Crystal	Space group	Theory	Remark	Magnetic moment [Bohr magnetons per atom]	expt.
Li2BaZn	R3m	rev-vdW-DF2	-	0.0	-
orthorhombic Sr2Ag2Al	Immm, #71	r2SCAN meta-GGA	-	0.0	-
tetragonal Cu16InB15Se32	I-4, #82	r²SCANh	-	0.0	-
Ni2MnGa	P4/mmm	r2SCAN meta-GGA	-	1.2	Ni2MnGa (Fm-3m): saturation moment per atom = 1 μB (bulk samples)
orthorhombic MgCoGa2	Cmcm, #63	r2SCAN meta-GGA	-	0.0	-
orthorhombic Ca2In2O5	Pnma, #62	HSE06 hybrid DFT	-	0.0	-
γ-CuBr	F-43m, #216	HSE06+D3	-	0.0	-
monoclinic Al15C8BiS8	C2, #5	r²SCANh	-	0.0	-
monoclinic Sr7Cu8ZnO16	Cm, #8	r²SCAN+U	-	0.0	-
hexagonal GaTi4N3	P63/mmc, #194	DFT (PBEsol)	-	0.0	-
orthorhombic Y2Ni2Sn	Immm, #71	r²SCAN+rVV10	-	0.0	-
Bi2SbSe3	P-3m1	r²SCAN+rVV10	-	0.0	-
cubic Pr3CdN	Pm-3m, #221	r2SCAN meta-GGA	4f moments left out	0.0	-
orthorhombic Zn2TaN3	Cmc21, #36	r2SCAN meta-GGA	-	0.0	-
monoclinic Ba3GeCl2	C2/m, #12	r²SCANh	-	0.0	-
monoclinic Cu8Ge3	C2/m, #12	DFT (PBEsol)	-	0.0	-
hexagonal HoPd2Al3	P6/mmm, #191	r2SCAN meta-GGA	4f moments left out	0.0	-
tetragonal FeIn31O32	I4mm, #107	r2SCAN meta-GGA	the magnetic order is undecided	0.1	-
trigonal SrCa2O3	P-3m1, #164	HSE06 hybrid DFT	-	0.0	-
orthorhombic Ca2InPN4	Pmn21, #31	r2SCAN meta-GGA	-	0.0	-
monoclinic MoSb2O6	C2/m, #12	r²SCAN+rVV10	-	0.0	-
CsCl-type TiFe	-	r2SCAN meta-GGA	-	0.0	-
Co15B16As	Cm	r2SCAN meta-GGA	the magnetic order is undecided	0.0	-
trigonal Ba5V5O14	P-3m1, #164	r2SCAN meta-GGA	-	0.0	-